Simulation summary

With HSE06, we obtain for a vacant aluminum site (Va_Al) in θ-Al₂O₃ (C2/m) (charge +2, spin 3/2, on the Al site with 4 O at a mean 1.77 Å, about C1 symmetry, nucleus: Al with 6 O at 1.78 to 2.10 Å, part of the defect, 3.49 Å from the atom with the most spin) (remark: a lower, rearranged state exists; the state is in doubt; the ground state is unsure; the isotropic part lacks core polarization) an aluminum-27 A-tensor principal value closest to zero of -10.0 MHz, a principal ²⁷Al hyperfine coupling of second-largest magnitude of -11.3 MHz and a principal ²⁷Al hyperfine coupling of largest magnitude of -11.6 MHz.